1. alpha-gallium mononitride, $\mathrm{F_{i}}$–$\mathrm{Fe_{Ga}}$ center, charge -1, spin 5/2, about Cs symmetry, nucleus: Fe with 1 F at 1.95 Å and 4 N at 1.98 to 2.06 Å, part of the defect and with the most spin: HSE06 (remark: transition-metal guests' couplings missed their lab check; the orbital term is left out, and may be large) ⁵⁷Fe Fermi contact coupling -17.3 MHz, iron-57 axial hyperfine constant (A∥ − A$_{iso}$)/2 0.08 MHz
2. BN in F-43m, Fe on B's site, charge -1, spin 2, about D2d symmetry, nucleus: Fe with 4 N at 1.84 Å, part of the defect and with the most spin: r2SCAN on HSE06 geometries (remark: transition-metal guests' couplings missed their lab check; the orbital term is left out, and may be large) ⁵⁷Fe Fermi contact coupling -7.38 MHz, iron-57 axial hyperfine constant (A∥ − A$_{iso}$)/2 5.22 MHz
3. wurtzite AlN in P63mc, Fe on Al's site, charge +1, spin 2, about C3v symmetry, nucleus: Fe with 4 N at 1.89 to 1.91 Å, part of the defect and with the most spin: r2SCAN on HSE06 geometries (remark: transition-metal guests' couplings missed their lab check; the orbital term is left out, and may be large) ⁵⁷Fe Fermi contact coupling -9.81 MHz, iron-57 axial hyperfine constant (A∥ − A$_{iso}$)/2 -3.19 MHz
4. zinc-blende SiGe in F-43m, no. 216, $\mathrm{Fe_{Si}}$, an ordered alloy, charge 0, spin 2, about C3v symmetry, nucleus: Fe with 4 Ge at 2.42 to 2.47 Å, part of the defect and with the most spin: HSE06 (remark: transition-metal guests' couplings missed their lab check; the orbital term is left out, and may be large) ⁵⁷Fe Fermi contact coupling -6.67 MHz, iron-57 axial hyperfine constant (A∥ − A$_{iso}$)/2 -0.94 MHz
5. monoclinic gallium sesquioxide, $\mathrm{Li_{Ga}}$–$\mathrm{Fe_{Ga}}$ center, charge 0, spin 5/2, on the Ga site with 4 O at a mean 1.84 Å and the Ga site with 6 O at a mean 2.00 Å, about C1 symmetry, nucleus: Fe with 6 O at 1.73 to 2.11 Å, part of the defect and with the most spin: r2SCAN on HSE06 geometries (remark: transition-metal guests' couplings missed their lab check; the orbital term is left out, and may be large) ⁵⁷Fe Fermi contact coupling -11.9 MHz, iron-57 axial hyperfine constant (A∥ − A$_{iso}$)/2 -3.53 MHz
6. rutile titanium(IV) oxide in P4$_2$/mnm, no. 136, $\mathrm{Fe_{Ti}}$, charge -1, spin 5/2, about D2h symmetry, nucleus: Fe with 6 O at 2.00 to 2.02 Å, part of the defect and with the most spin: PBEsol on HSE06 geometries (remark: transition-metal guests' couplings missed their lab check; the orbital term is left out, and may be large) ⁵⁷Fe Fermi contact coupling -16.0 MHz, iron-57 axial hyperfine constant (A∥ − A$_{iso}$)/2 -0.06 MHz